Relaxed structures from a DFT study of the reaction SiH2I2* → SiHI2* + H* on Si-terminated PtSi(011) (axes b < a < c) precovered with 4.4 PF3 per nm²

They can include metastable forms and reference structures, such as a clean host or a free molecule. Learned potentials proposed many of the starting structures, and made any amorphous part.

A slab (F21P7Pt48Si48), relaxed in rev-vdW-DF2 with the first 48 atoms held:
124
Lattice="13.2958 0 0 -5.9615 11.8844 0 0 0 27.5" pbc="T T F"
Si 6.135 1.099 6
Si 12.101 1.52 6
Si 1.321 4.07 6
Si 7.286 4.491 6
Si -3.494 7.041 6
Si 2.472 7.462 6
Si 4.988 10.012 6
Si -2.342 10.433 6
Pt 3.877 0.831 6.859
Pt 8.06 2.352 6.859
Pt -0.938 3.802 6.859
Pt 3.245 5.323 6.859
Pt 7.544 6.773 6.859
Pt -1.569 8.294 6.859
Pt 2.729 9.744 6.859
Pt 6.912 11.265 6.859
Pt 10.164 0.376 7.21
Pt 1.167 1.826 7.21
Pt 5.35 3.347 7.21
Pt 9.648 4.797 7.21
Pt 0.535 6.318 7.21
Pt 4.834 7.768 7.21
Pt -4.279 9.289 7.21
Pt 0.019 10.739 7.21
Si 7.906 0.108 8.069
Si 10.422 2.658 8.069
Si 3.091 3.079 8.069
Si 5.607 5.629 8.069
Si -1.723 6.051 8.069
Si 0.793 8.601 8.069
Si 6.758 9.022 8.069
Si -4.021 11.572 8.069
Si 4.608 0.151 9.099
Si 7.124 2.701 9.099
Si -0.206 3.122 9.099
Si 2.31 5.672 9.099
Si 8.275 6.093 9.099
Si -2.505 8.643 9.099
Si 3.461 9.065 9.099
Si 5.977 11.615 9.099
Pt 0.567 0.984 9.958
Pt 4.866 2.433 9.958
Pt 9.049 3.955 9.958
Pt 0.051 5.405 9.958
Pt 4.234 6.926 9.958
Pt 8.533 8.376 9.958
Pt -0.58 9.897 9.958
Pt 3.719 11.347 9.958
Pt 11.164 1.959 10.243
Pt 6.977 0.489 10.289
Pt 2.155 3.486 10.277
Pt 6.334 4.921 10.275
Pt -2.663 6.445 10.269
Pt 1.527 7.893 10.254
Pt 5.823 9.431 10.286
Pt -3.29 10.869 10.275
Si 2.899 1.3 11.017
Si -1.914 4.263 11.009
Si 6.55 7.243 11.009
Si 1.735 10.197 11.072
Si 8.935 1.639 11.251
Si 4.114 4.615 11.293
Si -0.698 7.581 11.258
Si 7.784 10.56 11.291
Si 0.818 4.568 12.247
Si 9.27 7.522 12.221
Si 4.488 10.51 12.225
Si -0.337 1.093 12.307
Si 5.639 1.574 12.261
Si 8.085 4.051 12.306
Si 3.285 7.072 12.314
Si -1.503 10.016 12.292
Pt 1.662 2.401 12.909
Pt 10.098 5.335 12.874
Pt 5.304 8.345 12.918
Pt 3.683 0.289 13.013
Pt 10.588 0.891 12.973
Pt -1.125 3.27 13.003
Pt 7.322 6.235 12.997
Pt 0.927 6.827 13.021
Pt -3.898 9.763 13.025
Pt 0.529 11.297 12.988
Pt 5.728 3.824 13.061
Pt 2.525 9.239 13.106
Pt 7.985 1.914 13.617
Pt -1.71 7.84 13.583
Pt 3.171 4.945 13.668
Pt 6.851 10.879 13.698
Si 3.794 2.502 14.146
Si -1.048 5.452 14.144
Si 7.46 8.439 14.128
Si 10.086 3.241 14.217
Si 0.374 9.147 14.215
Si 2.859 11.442 14.17
Si 1.626 0.297 14.263
Si 5.285 6.238 14.263
P -2.392 8.162 15.737
P 7.314 1.982 15.784
P 2.519 5.365 15.797
P 6.143 11.145 15.831
F 6.144 1.034 16.22
P 2.722 1.454 16.188
P -2.11 4.333 16.191
F 2.095 6.82 16.202
P 6.461 7.318 16.201
F -3.059 9.507 16.183
F 11.416 0.59 16.285
F -3.457 7.168 16.323
F 6.803 3.318 16.414
F 1.302 4.571 16.388
F 5.089 10.129 16.399
F -1.193 3.127 16.646
F 7.217 6.015 16.693
F 3.39 0.161 16.82
F 8.367 1.582 16.875
F 3.56 5.115 16.935
F -1.303 8.082 16.859
F 7.225 11.049 16.957
F 1.388 1.617 17.057
F 3.528 2.462 17.17
F 9.919 4.127 17.161
F -1.459 5.401 17.215
F 5.195 7.353 17.181
F 7.288 8.312 17.179
